Calculated properties

* m-zirconium(IV) oxide, defect pair of yttrium incorporated on the zirconium sublattice and niobium incorporated on the zirconium sublattice, charge +1, spin 1/2, about C1 symmetry, nucleus: O with 3 Zr at 2.07 to 2.19 Å, 2.68 Å from the atom with the most spin: HSE net p spin on the atom (in its PAW sphere) 0.056 electrons
* In on free-standing pristine 1L h-BN under +4% biaxial strain (tensile): rev-vdW-DF2 on r2SCAN+rVV10 geometries (remark: not checked against measurements) barrier to pass through the sheet from where it lands 8.04 eV
* hydroxylated MgO(111), with 13.1 bridging OH per nm², W atom (bonded to 6 F, and to O of the surface) of intact adsorbed WF6, coverage 1.09 per nm²: PBEsol ΔSCF on r2SCAN+rVV10 geometries (remark: its lab check passed, but had no case like this; its calibration, in a metal, may not carry over; at best metastable, as a reacted form is lower; a bond of the surface opens; less sure, as electrons probably drifted into a level that the hole pulls down; functionals disagree widely; less sure for a transition metal in a compound) core-level W 4f7/2 binding energy (from the vacuum level of the adsorbate-free surface, calibrated to one measured line) 38.99 eV
* bixbyite diindium trioxide (Ia3̄, no. 206), defect pair of zinc incorporated on the indium sublattice and fluorine incorporated on the oxygen sublattice, charge +1, spin 1/2, on the In site with 6 O at a mean 2.19 Å, about C1 symmetry, nucleus: O with 1 Zn at 2.05 Å and 3 In at 2.24 to 2.39 Å, 2.57 Å from the atom with the most spin: r2SCAN on HSE06 geometries quadrupole coupling eQVzz/h of ¹⁷O -6.51 MHz, net spin on the atom (in its Voronoi cell) 0.353 electrons
* amorphous HfO₂ film with TiN(001) top and bottom electrodes, Ti atom (bonded to 5 N at 2.03 to 2.12 Å; 2.2 Å from the defect's centre; 2.1 Å into the electrode from the electrode's other outer plane) at an N vacancy (4.2 Å into the electrode from the electrode's outer plane) in a stack: r2SCAN ΔSCF (remark: atoms' shifts narrowly missed their lab check; one small model of the interface; the stack has a lower, rebuilt form) core-level Ti 2p binding-energy shift (relative to the same atom without the defect) -0.26 eV
* bare TiN(100), Ga atom (in C2H6Ga; bonded to 2 C, and to N and Ti of the surface) of the adsorbed product of the step GaMe3 → GaMe2* + Me*, coverage 0.86 per nm²: RPBE ΔSCF on r2SCAN+rVV10 geometries (remark: not checked against measurements; the program warned about the relaxation's electronic state; the product may have lower forms) core-level Ga 2p3/2 binding-energy shift (relative to Ga bonded to 3 C in gaseous GaMe3, after adding the adsorbate-free surface's work function) -4.18 eV
* CH₃ on the Al-terminated RuAl(100) surface with a precoverage of 3.1 Cp per nm², 1.61 nm² surface supercell: rev-vdW-DF2 (remark: this method missed its lab check on clean surfaces) adsorption energy (negative if bound) -2.01 eV
* Si(100)-(2×1), with one H on each dimer atom, etch step I(g) → I (on its neighbour Si), with the surface's Si-Si (the named bond) parted, and Si-H formed (the first reaction of I• near the Si-Si dimer bond of (*Si)2(*SiH)SiI), 1.18 nm² cell: HSE06-D3(BJ)//r2SCAN+rVV10 (remark: not checked against measurements; without the halogen atom's spin-orbit coupling) reaction energy (from the separated reactants to the product) -0.95 eV
* an O vacancy with added NH near the interface of amorphous SiO2 on amorphous InGaZnO4, 0.3 Å into the amorphous SiO2 from interface 1: HSE (remark: one site in one model; the passivant doesn't stay bonded at the defect; includes a wider rearrangement of the stack; this method missed its lab check) transition level above valence band of amorphous InGaZnO4 (+3/+2) 1.28 eV, transition level above valence band of amorphous InGaZnO4 (+2/0) 1.76 eV
* α-cristobalite SiO₂(101) with a surface NH₂ density of 4.9 nm⁻², etch step (*O)SiF3 + HF(g) → *OH + SiF4(g) (HF breaking the last Si-O back bond; once the site has reacted with 2 HF), 1.63 nm² supercell: r2SCAN+rVV10 (remark: the surface is metastable, as it has a lower form) zero-point correction to the activation barrier (from the adsorbed state) -0.06 eV, zero-point correction to the transition-state energy (relative to the separated reactants) -0.02 eV, zero-point correction to the adsorption energy before reaction 0.05 eV, zero-point correction to the reaction energy (from the separated reactants to the separated products) 0.07 eV
* shorted thin-film capacitor of wurtzite-structured Ga₀.₆₇Sc₀.₃₃N(0001) with C-terminated TiC(111) as top and bottom electrodes, thickness: 8 cation planes, alloy ordering: zigzag chains of the minority cation, electrodes: B1 TiC strained to the film, domain state: single: LDA on r2SCAN+rVV10 geometries (remark: the same calculation in HSE06 missed its lab check; the electrode is strained by up to 6.3%; an electrode reconstructed; an interface reacted) electron barrier (interface that the polarization points away from) 1.30 eV, electron barrier (interface that the polarization points toward) 1.41 eV, hole barrier (interface that the polarization points away from) 1.80 eV, hole barrier (interface that the polarization points toward) 1.69 eV
* Ru (P63/mmc), cleavage through a sheet of Zn on Ru sites in the (0001) plane, 3.95 Zn per nm² or 1 per 4 primitive cells of the plane, neutral cell, cut between atomic planes 2.13 Å apart: r²SCAN (remark: r2SCAN probably overstates the clean faces' magnetism) rigid separation energy (at a rigid opening of 2.2 Å) 4.635 J/m², rigid separation energy (rigidly separated, far apart) 5.084 J/m²
* amorphous In-Zn mixed oxide with a molar In-to-Zn ratio of 1:5, O atom (bonded to 4 Zn; 3.23 Å from the defect) at interstitial H (charge -1; as H on metal; nearest metals Zn at 1.6 Å, Zn at 1.7 Å, Zn at 2.9 Å, Zn at 3.2 Å and Zn at 3.2 Å): LAK on r2SCAN geometries (remark: such values missed their lab check; a learned potential made the glass; usually not the lowest form at this charge; includes a lasting rearrangement of the glass) quadrupole coupling C_Q of ¹⁷O -2.24 MHz
* polar Pca2₁ HfO₂ with anion-site N at 3.12% and charge-compensating O vacancies at 1.56% of the O sites, in its most stable orientation for a coherent match to the (111) plane of the polar polymorph under 0% biaxial strain, Hf₃₂O₆₁N₂ supercell: DFT-LDA (remark: not checked against measurements) energy relative to the polar Pca21 film 0.0 meV per formula unit
* cubic copper (Fm3̄m, no. 225), Au impurity on the (111) surface, Au adsorbed at a threefold hcp site on the terrace, one every 7.6 Å along the step direction, unreconstructed (332) vicinal with 11.7 Å wide terraces and close-packed type-B steps (triangular microfacets): GGA-PBEsol (remark: not checked against measurements; on a coarse k-mesh) energy above its best site as an adatom on the terrace 0.00 eV
* gaseous Fe(allyl), name: (allyl)iron: binary-encounter-Bethe (BEB) theory on G0W0 levels//ωB97X-D3(BJ) (remark: not checked against measurements; a ground state's spin is unsure) peak total electron-impact ionization cross section 12.3 Å², electron energy at the peak of the ionization cross section 74 eV
* Pd (Fm-3m), in tension along [100], other stresses relaxed: r²SCAN (remark: this method missed its lab check; a lower, probably false magnetic state was set aside; in r2SCAN an instability sets in before the peak) ideal tensile strength (first peak of the true stress) 24.4 GPa, ratio of the ideal strength to the Young's modulus 0.373
* germanium, gallium-vacancy complex, at the measured lattice, charge -1, atom: Ga with 3 Ge at 2.42 Å, part of the defect: HSE06 ΔSCF on r2SCAN geometries (remark: such values missed their lab check, which had only other elements; the ground state's spin is unsure; one k-point can split like atoms by about 0.3 eV; less sure, as charge may have moved towards the hole) core-level Ga 2p binding-energy shift (relative to Ga on Ge's site at charge -1) 0.64 eV
* the reaction BH2OC(CH3)(CHC(CH3)(O))* → acac* + BH2* on Rh(211), acac: acetylacetonate: RPBE//rev-vdW-DF2 (remark: a lower, chelated state may have been missed) activation barrier from the adsorbed reactant 0.69 eV
* gas-phase ion-pair formation e⁻ + Zr(NH2)2(NMe2) → Zr(NH2)2⁻ + NMe2⁺ (rearranged) + e⁻: ωB97M-V//ωB97X-D3(BJ) (remark: not checked against measurements) thermochemical threshold energy at 0 K 9.22 eV
* bare Mo(110), band of the symmetric Mo-O stretch of O bonded to C and two Mo (mixed with the skeletal bend at O bonded to C and two Mo; one mode per cell) at the reacting site after the step OMe* → H2C=O* + H* (earlier: OMe is adsorbed alone), 1.1 nm² cell: r2SCAN+rVV10 (remark: such values missed their lab check in r2SCAN+rVV10; the product may have lower forms) harmonic wavenumber 482 cm-1, harmonic wavenumber with D in place of H 473 cm-1
* bare InAs(110) facet, reaction AlMe3 → AlMe2* + Me* (dissociative adsorption), surface cell area 1.57 nm²: RPBE//r2SCAN+rVV10 (remark: not checked against measurements) adsorption energy before reaction (negative if bound) -0.08 eV, reaction energy (from the separated reactants to the product) 0.15 eV, reaction energy (from the separated reactants to the product, at the best site found) -0.08 eV
* aqueous conversion of [Bi(C2H8N2)(OH)(H2O)4]²⁺ (pentagonal bipyramidal, singlet, ligand bound by 2 amine N) to [Bi(C2H8N2)(OH)(H2O)3]²⁺ (octahedral, singlet, ligand bound by 2 amine N), balanced by liquid water; ligand, in any protonation state: ethylenediamine: ωB97M-V/SMD//B3LYP-D4 with 12 explicit outer waters and a learned potential's vibrations (remark: not checked against measurements; unsure by about 10 kJ/mol) standard Gibbs energy change at 25 °C 1.0 kJ/mol
* hydroxylated α-Al2O3(0001), with 15.3 bridging OH per nm², band of the bend of OH bonded to two Al (the 3rd highest in wavenumber of 4 such; 4 modes per cell) at the reacting site after the step O-H* + MoCl5 → O-MoCl4* + HCl, 1.4 nm² cell: r2SCAN+rVV10 (remark: not checked against measurements; the product may have lower forms) infrared intensity (per cell, field normal to the surface) 81 km/mol